Simulation summary

InScNP (space group #156) (+2.25% biaxial strain in (0001), no Poisson relaxation) was studied in HSE, where its calculated VBM–CBM gap equals 1.8 eV.

Within PW91, Mg$_{3}$S$_{2}$Se (space group #156) is found to have a calculated VBM–CBM gap of 2.6 eV.

wurtzite zinc(II) selenide (space group #186) was studied in HSE06@PBE, where its calculated VBM–CBM gap equals 2.4 eV. Measurements on it find a band gap of 2.8 eV (wurtzite, 300 K, direct).

Within HSEsol, hexagonal gadolinium(III) oxide (remark: doubtful: the k-points may have missed a band edge, or a crossing of bands) is found to have a calculated VBM–CBM gap of 5.5 eV. In the lab, Gd2O3 (cubic, Ia-3) shows a band gap of 5.4 eV.

Within HSE06@PBE, Li5AgCl6 (space group C2/m) is found to have a calculated VBM–CBM gap of 5.4 eV.

Hf2TiTaSi4 (space group Pmmm) (at 12 GPa) was studied in SCAN, where its calculated VBM–CBM gap equals 0.0 eV.

Ge$_{2}$NF (space group #39) (under 4.5 GPa) was studied in GGA-PBEsol, where its calculated VBM–CBM gap equals 0.2 eV.

HfMoS$_{4}$ (space group #187) was studied in LDA+SOC, where its calculated VBM–CBM gap equals 0.0 eV.